Calculated properties

Within DFT-PBEsol, Sc₂InAlN₄ (space group P4mm) is found to have a volume of 10.9 Å³/atom.
Within DFT-PBEsol, In₃AsS₃ (space group Cm) is found to have a volume of 27.5 Å³/atom.
chalcopyrite copper aluminum ditelluride was studied in BEEF-vdW, where its volume equals 28.7 Å³/atom.
Hf2CrIr (space group P4/mmm) was studied in DFT-PBEsol, where its volume equals 16.5 Å³/atom.
Within EAM (force field), Ta4Mo5 (space group I4/mmm) is found to have a volume of 16.5 Å³/atom.
Within hybrid DFT (HSE06), V₅FeC₂ (space group Pmn2₁) is found to have a volume of 10.3 Å³/atom.
Within DFT (r2SCAN), Y₄SiPTeSe (space group P2/m) is found to have a volume of 25.5 Å³/atom.
Within DFT-PBEsol, CoMg₃In (space group P4/mmm) is found to have a volume of 22.1 Å³/atom.
Within hybrid DFT (HSE06), Cd₄STe₃ (space group P4̄3m) is found to have a volume of 32.7 Å³/atom.
HfZrTi₂S₄Se₄ (space group C2/m) was studied in rVV10, where its volume equals 22.7 Å³/atom.
GaSF (space group P3m1) was studied in HSE06+D3, where its volume equals 19.5 Å³/atom.
Pd₃Pt₂Ag₃ (space group Amm2) was studied in DFT (r2SCAN), where its volume equals 15.7 Å³/atom.